optB86b-vdW run on EuGe2-type SrGe₂ finished: calculated band gap = 0.00 eV
DFT-HSE06 run on CeNaP₂Se₆ [P2₁/c] finished: spin moment of Ce = 1.00 μB
optB86b-vdW run on zinc-blende AlP finished: TO phonon at Γ = 432 cm⁻¹; vs expt.: zone-centre TO phonon 54.6 meV, or 440 cm⁻¹ (300 K)
MS2 run on brucite MgO₂H₂ [P3̄m1] finished: bulk modulus = 52 GPa; vs expt.: bulk modulus 40 GPa (brucite, 298 K)